Calculated properties

Q: What does HSE06 on r2SCAN geometries give for a Zn atom (bonded to 4 O at 1.94 to 2.03 Å) in amorphous gallium-zinc oxide (1:5 Ga:Zn) (defect-free, quenched sample 1) (remark: such values missed their lab check; a learned potential made the glass)?
A: The nuclear quadrupole coupling constant C_Q of ⁶⁷Zn is -22.2 MHz.

Task: estimate the HSE06 on r2SCAN geometries result for a Zn atom (bonded to 4 O; 2.53 Å from the defect) at interstitial H (charge +1; as a hydroxyl; nearest metals Zn at 2.5 Å, Zn at 2.5 Å, In at 2.6 Å, Zn at 2.7 Å and Ga at 3.1 Å) in amorphous InGaZnO4 (remark: such values missed their lab check; a learned potential made the glass; includes a lasting rearrangement of the glass; the sign means little, as η is near 1).
Answer: nuclear quadrupole coupling constant C_Q of ⁶⁷Zn -29.8 MHz

Q: What does HSE06 on r2SCAN geometries give for a Zn atom (bonded to 4 O; 3.99 Å from the defect) at an O vacancy holding one H (charge +1; as H on metal; the missing O was bonded to 1 Ga and 3 Zn; nearest metals Zn at 1.7 Å, Zn at 1.9 Å, Zn at 2.2 Å, Ga at 2.9 Å and Zn at 2.9 Å) in amorphous In-Ga-Zn oxide (In:Ga:Zn = 1:3:6) (remark: such values missed their lab check; a learned potential made the glass)?
A: The nuclear quadrupole coupling constant C_Q of ⁶⁷Zn is -18.8 MHz.

Q: What does LAK on r2SCAN geometries give for a Zn atom (bonded to 5 O; 2.49 Å from the defect) at interstitial H (charge -1; as a hydroxyl; nearest metals In at 2.4 Å, Zn at 2.5 Å, In at 2.6 Å, Zn at 2.6 Å and Ga at 3.5 Å) in amorphous In-Ga-Zn-O (In:Ga:Zn = 1:1:4) (remark: such values missed their lab check; a learned potential made the glass; it may ionize in a larger cell; metals trap two of the electrons, and in HSE06 such forms are almost never as stable as charge +1)?
A: The nuclear quadrupole coupling constant C_Q of ⁶⁷Zn is 12.0 MHz.

Q: What does HSE06 on r2SCAN geometries give for a Zn atom (bonded to 4 O; 3.17 Å from the defect) at interstitial H (charge -1; as H on metal; nearest metals Zn at 1.7 Å, In at 1.9 Å, Zn at 3.2 Å, Ga at 3.3 Å and Ga at 3.3 Å) in amorphous In-Ga-Zn-O (In:Ga:Zn = 1:1:2) (remark: such values missed their lab check; a learned potential made the glass; usually not the lowest form at this charge)?
A: The nuclear quadrupole coupling constant C_Q of ⁶⁷Zn is 31.5 MHz.

Q: What does LAK on r2SCAN geometries give for a Zn atom (bonded to 4 O; 2.66 Å from the defect) at interstitial H (charge +1; as a hydroxyl; nearest metals Zn at 2.3 Å, In at 2.5 Å, Zn at 2.7 Å, Zn at 2.7 Å and Zn at 2.8 Å) in amorphous indium-zinc oxide (1:3 In:Zn) (remark: such values missed their lab check; a learned potential made the glass; includes a lasting rearrangement of the glass; the sign means little, as η is near 1)?
A: The nuclear quadrupole coupling constant C_Q of ⁶⁷Zn is -18.8 MHz.

Q: What does HSE06 on r2SCAN geometries give for a Zn atom (bonded to 4 O; 3.95 Å from the defect) at interstitial H (charge -1; as H on metal; nearest metals Zn at 1.7 Å, Zn at 1.9 Å, In at 2.5 Å, Zn at 2.6 Å and Zn at 2.7 Å) in amorphous indium-zinc oxide (1:5 In:Zn) (remark: such values missed their lab check; a learned potential made the glass; usually not the lowest form at this charge; the sign means little, as η is near 1)?
A: The nuclear quadrupole coupling constant C_Q of ⁶⁷Zn is 28.6 MHz.

Q: What does LAK on r2SCAN geometries give for a Zn atom (bonded to 4 O; 2.49 Å from the defect) at interstitial H (charge -1; as H on metal; nearest metals In at 1.9 Å, In at 2.0 Å, Zn at 2.5 Å, Ga at 2.7 Å and Zn at 3.1 Å) in amorphous In-Ga-Zn-O (In:Ga:Zn = 2:2:1) (remark: such values missed their lab check; a learned potential made the glass; usually not the lowest form at this charge; includes a lasting rearrangement of the glass)?
A: The nuclear quadrupole coupling constant C_Q of ⁶⁷Zn is -25.3 MHz.

Q: What does r²SCAN give for a Zn atom (bonded to 4 O; 2.61 Å from the defect) at interstitial H (charge +1; as a hydroxyl; nearest metals Zn at 2.3 Å, Zn at 2.4 Å, Ga at 2.5 Å, Zn at 2.5 Å and Zn at 2.6 Å) in amorphous Ga-Zn oxide (Ga:Zn = 1:2) (remark: such values missed their lab check; a learned potential made the glass)?
A: The nuclear quadrupole coupling constant C_Q of ⁶⁷Zn is 16.4 MHz and the quadrupolar asymmetry parameter ηQ is 0.30.

Q: What does HSE06 on r2SCAN geometries give for a Zn atom (bonded to 3 O; to 4 O without the defect; 3.59 Å from the defect) at interstitial H (charge -1; as a hydroxyl; nearest metals Zn at 2.5 Å, Zn at 2.5 Å, Zn at 2.7 Å, In at 2.9 Å and Zn at 3.1 Å) in amorphous In-Zn oxide (In:Zn = 1:2) (remark: such values missed their lab check; a learned potential made the glass; it may ionize in a larger cell; metals trap two of the electrons, and in HSE06 such forms are almost never as stable as charge +1; includes a lasting rearrangement of the glass)?
A: The nuclear quadrupole coupling constant C_Q of ⁶⁷Zn is 23.8 MHz.

Q: What does LAK on r2SCAN geometries give for a Zn atom (bonded to 4 O; 2.37 Å from the defect) at interstitial H (charge -1; as a hydroxyl; nearest metals Zn at 2.4 Å, Zn at 2.6 Å, Ga at 2.7 Å, In at 2.8 Å and In at 2.8 Å) in amorphous In-Ga-Zn-O (In:Ga:Zn = 4:2:3) (remark: such values missed their lab check; a learned potential made the glass; metals trap two of the electrons, and in HSE06 such forms are almost never as stable as charge +1)?
A: The nuclear quadrupole coupling constant C_Q of ⁶⁷Zn is 26.2 MHz.

Task: estimate the LAK on r2SCAN geometries result for a Zn atom (bonded to 4 O; 3.50 Å from the defect) at an O vacancy (charge 0; the missing O was bonded to 2 In and 2 Zn; nearest metals Zn at 2.1 Å, In at 2.3 Å, Zn at 2.3 Å, In at 2.5 Å and Zn at 2.9 Å) in amorphous In-Ga-Zn-O (In:Ga:Zn = 5:1:6) (remark: such values missed their lab check; a learned potential made the glass; it may ionize in a larger cell).
Answer: nuclear quadrupole coupling constant C_Q of ⁶⁷Zn 24.1 MHz

Task: estimate the LAK on r2SCAN geometries result for a Zn atom (bonded to 4 O; 2.63 Å from the defect) at interstitial H (charge -1; as a hydroxyl; nearest metals Ga at 2.3 Å, Ga at 2.4 Å, Zn at 2.6 Å, Zn at 2.6 Å and Zn at 2.6 Å) in amorphous In-Ga-Zn-O (In:Ga:Zn = 2:1:1) (remark: such values missed their lab check; a learned potential made the glass; it may ionize in a larger cell; metals trap two of the electrons, and in HSE06 such forms are almost never as stable as charge +1).
Answer: nuclear quadrupole coupling constant C_Q of ⁶⁷Zn -21.1 MHz

Task: estimate the HSE06 on r2SCAN geometries result for a Zn atom (neighbours O at 1.98, 2.04 and 2.09 Å; H at 1.68 Å; nearest metal Zn at 2.98 Å; 1.6 Å from the defect) at an O vacancy holding one H (charge +1; as H on metal; the missing O was bonded to 2 Ga and 2 Zn; nearest metals Zn at 1.6 Å, Zn at 1.9 Å, Ga at 3.1 Å, Zn at 3.1 Å and Ga at 3.2 Å) in amorphous gallium-zinc oxide (1:1 Ga:Zn) (remark: such values missed their lab check; a learned potential made the glass; includes a lasting rearrangement of the glass).
Answer: nuclear quadrupole coupling constant C_Q of ⁶⁷Zn 8.5 MHz and quadrupolar asymmetry parameter ηQ 0.25

Task: estimate the r²SCAN result for a Zn atom (bonded to 4 O; to 5 O without the defect; 3.44 Å from the defect) at an O vacancy (charge +2; the missing O was bonded to 2 In and 1 Ga; nearest metals Ga at 2.4 Å, In at 2.6 Å, Ga at 3.2 Å, In at 3.3 Å and Zn at 3.4 Å) in amorphous In-Ga-Zn-O (In:Ga:Zn = 3:1:2) (remark: such values missed their lab check; a learned potential made the glass).
Answer: nuclear quadrupole coupling constant C_Q of ⁶⁷Zn -29.1 MHz and quadrupolar asymmetry parameter ηQ 0.60

Q: What does HSE06 on r2SCAN geometries give for a Zn atom (bonded to 4 O; to 5 O without the defect; 2.79 Å from the defect) at an O vacancy (charge +2; the missing O was bonded to 2 In and 1 Zn; nearest metals In at 2.3 Å, In at 2.4 Å, Zn at 2.8 Å, In at 2.8 Å and In at 3.1 Å) in amorphous In-Ga-Zn-O (In:Ga:Zn = 2:1:2) (remark: such values missed their lab check; a learned potential made the glass)?
A: The nuclear quadrupole coupling constant C_Q of ⁶⁷Zn is 44.0 MHz.

Task: estimate the r2SCAN with semicore states result for a Zn atom (bonded to 4 O at 1.92 to 2.05 Å) in amorphous indium-zinc oxide (5:1 In:Zn) (defect-free, quenched sample 1) (remark: such values missed their lab check; a learned potential made the glass).
Answer: nuclear quadrupole coupling constant C_Q of ⁶⁷Zn 21.7 MHz

Task: estimate the LAK on r2SCAN geometries result for a Zn atom (bonded to 4 O; 3.23 Å from the defect) at interstitial H (charge +1; as a hydroxyl; nearest metals In at 2.5 Å, In at 2.6 Å, In at 2.9 Å, In at 3.2 Å and Zn at 3.2 Å) in amorphous indium-zinc oxide (1:1 In:Zn) (remark: such values missed their lab check; a learned potential made the glass; includes a lasting rearrangement of the glass).
Answer: nuclear quadrupole coupling constant C_Q of ⁶⁷Zn -14.9 MHz

Q: What does HSE06 on r2SCAN geometries give for a Zn atom (bonded to 4 O; 3.06 Å from the defect) at interstitial H (charge -1; as H on metal; nearest metals In at 1.8 Å, In at 2.1 Å, In at 2.7 Å, Zn at 3.1 Å and Zn at 3.4 Å) in amorphous indium-zinc oxide (2:1 In:Zn) (remark: such values missed their lab check; a learned potential made the glass; usually not the lowest form at this charge)?
A: The nuclear quadrupole coupling constant C_Q of ⁶⁷Zn is 20.7 MHz.

Task: estimate the r²SCAN result for a Zn atom (bonded to 4 O; 3.38 Å from the defect) at interstitial H (charge +1; as a hydroxyl; nearest metals Ga at 2.4 Å, Zn at 2.5 Å, Zn at 2.6 Å, Zn at 3.1 Å and Ga at 3.2 Å) in amorphous In-Ga-Zn oxide (In:Ga:Zn = 5:1:3) (remark: such values missed their lab check; a learned potential made the glass; includes a lasting rearrangement of the glass).
Answer: nuclear quadrupole coupling constant C_Q of ⁶⁷Zn 27.1 MHz and quadrupolar asymmetry parameter ηQ 0.55

Q: What does LAK on r2SCAN geometries give for a Zn atom (bonded to 3 O; to 4 O without the defect; 1.61 Å from the defect) at an O vacancy (charge 0; the missing O was bonded to 2 In and 2 Zn; nearest metals Zn at 1.6 Å, In at 1.7 Å, In at 2.4 Å, Zn at 2.4 Å and Zn at 3.7 Å) in amorphous In-Ga-Zn-O (In:Ga:Zn = 2:1:3) (remark: such values missed their lab check; a learned potential made the glass)?
A: The nuclear quadrupole coupling constant C_Q of ⁶⁷Zn is -12.3 MHz.

Q: What does LAK on r2SCAN geometries give for a Zn atom (neighbours O at 2.04, 2.08, 2.11 and 2.13 Å; H at 1.67 Å; nearest metal Zn at 2.92 Å; 1.67 Å from the defect) at interstitial H (charge -1; as H on metal; nearest metals Zn at 1.7 Å, In at 1.9 Å, In at 3.0 Å, In at 3.3 Å and Ga at 3.4 Å) in amorphous In-Ga-Zn-O (In:Ga:Zn = 3:1:1) (remark: such values missed their lab check; a learned potential made the glass; usually not the lowest form at this charge)?
A: The nuclear quadrupole coupling constant C_Q of ⁶⁷Zn is 19.5 MHz and the quadrupolar asymmetry parameter ηQ is 0.80.